tetragonal SrTiO3, aluminum replacing titanium (Al(Ti)), charge 0, spin 1/2, about C1 symmetry, nucleus: O with 1 Al at 1.90 Å, 1 Ti at 1.96 Å and 4 Sr at 2.75 to 2.78 Å, 2.61 Å from the atom with the most spin by r2SCAN on HSE06 geometries (remark: this charge is never the stable one; some of the distortion may be the host's own) → spin-up minus spin-down electron count in the atom's Voronoi cell 0.116 electrons
beta-Si3N4, carbon replacing silicon paired with a hydrogen interstitial (C(Si)–H(i)), charge 0, spin 1/2, about Cs symmetry, nucleus: Si with 4 N at 1.72 to 1.77 Å, 2.79 Å from the atom with the most spin, mean of 2 alike by HSE06 (remark: this charge is never the stable one) → spin-up minus spin-down electron count in the atom's Voronoi cell 0.012 electrons, local p-channel spin population (PAW-sphere projection) 0.002 electrons, Nd↑ − Nd↓ in the atom's PAW sphere 0.004 electrons
4H-SiC, titanium replacing silicon paired with a missing carbon atom (Ti(Si)–v(C)), 4H polytype, charge -1, spin 1/2, on the hexagonal site of C and the quasi-cubic site of Si, about Cs symmetry, nucleus: Si with 4 C at 1.85 to 1.89 Å, 3.12 Å from the atom with the most spin, mean of 2 alike by PBEsol on HSE06 geometries → spin-up minus spin-down electron count in the atom's Voronoi cell 0.009 electrons
monoclinic HfO2, titanium replacing hafnium paired with a missing oxygen atom (Ti(Hf)–v(O)), charge -1, spin 1/2, on the O site with 3 Hf at a mean 2.08 Å, about C1 symmetry, nucleus: Hf with 7 O at 2.05 to 2.24 Å, 3.55 Å from the atom with the most spin by PBEsol on HSE06 geometries → spin-up minus spin-down electron count in the atom's Voronoi cell 0.007 electrons
hafnon (HfSiO4), phosphorus replacing silicon (P(Si)), charge 0, spin 1/2, about C2 symmetry, nucleus: P with 4 O at 1.60 to 1.68 Å, part of the defect and with the most spin by DD-PBE0 on HSE06 geometries (remark: this charge is never the stable one) → spin-up minus spin-down electron count in the atom's Voronoi cell 0.481 electrons
diamond cubic Si in Fd-3m, Au on Si's site next to interstitial H, charge +1, spin 1/2, about C1 symmetry, nucleus: Si with 4 Si at 2.36 to 2.37 Å, 3.8 Å from the atom with the most spin by PBEsol on HSE06 geometries → spin-up minus spin-down electron count in the atom's Voronoi cell 0.024 electrons
alpha-quartz SiO2, fluorine replacing oxygen paired with fluorine replacing oxygen (F(O)–F(O)), charge +1, spin 1/2, about C1 symmetry, nucleus: Si with 3 O at 1.59 to 1.60 Å, with the most spin by PBEsol on HSE06 geometries (remark: this charge is never the stable one) → spin-up minus spin-down electron count in the atom's Voronoi cell 0.379 electrons
HfZrO4 in Pc, titanium replacing hafnium (Ti(Hf)), polar orthorhombic phase, Hf and Zr in alternate (001) planes, charge +2, spin 1, about C1 symmetry, nucleus: Hf with 7 O at 2.11 to 2.22 Å, 3.28 Å from the atom with the most spin by r2SCAN on HSE06 geometries (remark: a lower, rearranged state exists) → spin-up minus spin-down electron count in the atom's Voronoi cell -0.009 electrons
β-Ga2O3 in C2/m, carbon interstitial (C(i)), charge +3, spin 1/2, about Cs symmetry, nucleus: Ga with 6 O at 1.87 to 2.16 Å, 2.56 Å from the atom with the most spin by HSE06 (remark: this charge is never the stable one) → spin-up minus spin-down electron count in the atom's Voronoi cell 0.011 electrons, local s-channel spin population (PAW-sphere projection) 0.006 electrons, local p-channel spin population (PAW-sphere projection) 0.003 electrons, Nd↑ − Nd↓ in the atom's PAW sphere 0.001 electrons
InGaZnO4 in P2/m, iron replacing gallium (Fe(Ga)), Ga and Zn ordered in rows, charge +1, spin 2, about Cs symmetry, nucleus: Ga with 5 O at 1.87 to 2.15 Å, 3.32 Å from the atom with the most spin, mean of 2 alike by PBEsol on HSE06 geometries → spin-up minus spin-down electron count in the atom's Voronoi cell 0.008 electrons
monoclinic ZrO2 in P21/c, vacancy of O next to a vacancy of O, charge -1, spin 1/2, on the O site with 4 Zr at a mean 2.21 Å and the O site with 4 Zr at a mean 2.21 Å, about Ci symmetry, nucleus: Zr with 7 O at 2.03 to 2.29 Å, 3.93 Å from the atom with the most spin, mean of 2 alike by r2SCAN on HSE06 geometries → spin-up minus spin-down electron count in the atom's Voronoi cell 0.002 electrons
zinc-blende SiGe in F-43m, phosphorus replacing germanium paired with a missing silicon atom (P(Ge)–v(Si)), an ordered alloy, charge -1, spin 1, about C3v symmetry, nucleus: Si with 4 Ge at 2.40 to 2.43 Å, 2.43 Å from the atom with the most spin, mean of 6 alike by PBEsol on HSE06 geometries (remark: the ground state is unsure) → spin-up minus spin-down electron count in the atom's Voronoi cell 0.057 electrons